Formula; Case; Functional; Remark; Lattice thermal conductivity at room temperature with a boundary scattering length of 20 nm [W m⁻¹ K⁻¹]; Lattice thermal conductivity at room temperature with a boundary scattering length of 100 nm [W m⁻¹ K⁻¹]; Lattice thermal conductivity at room temperature with a boundary scattering length of 1000 nm [W m⁻¹ K⁻¹]
zinc-blende Ge0.5Si0.5; Ca incorporated on the Ge sublattice (CaGe), ordered model, charge -2, Ca relaxed off the site, no free-carrier scattering, 1e20 defects/cm³; r2SCAN + T-matrix and Boltzmann transport; "this method missed its lab check on dopants that give free carriers; the real, disordered material conducts heat much less well; rough, as an atom is too loosely held to be harmonic"; 6.11; 10.2; 15.6